Task: estimate the DD-PBE0 on HSE06 geometries result for Bi on Zn's site in wurtzite ZnO in P63mc (charge +2, spin 1/2, about C3v symmetry).
Answer: total spin-up minus spin-down population of the Bi atoms 0.14 electrons, total spin-up minus spin-down population of the O atoms 0.82 electrons and total spin-up minus spin-down population of the Zn atoms 0.04 electrons

Task: estimate the PBEsol on HSE06 geometries result for bismuth at the hafnium position (BiHf) in baddeleyite-type HfO₂ (charge 0, spin 1/2, about C1 symmetry) (remark: this charge is never the stable one).
Answer: total spin-up minus spin-down population of the Bi atoms 0.21 electrons, total spin-up minus spin-down population of the Hf atoms 0.03 electrons and total spin-up minus spin-down population of the O atoms 0.76 electrons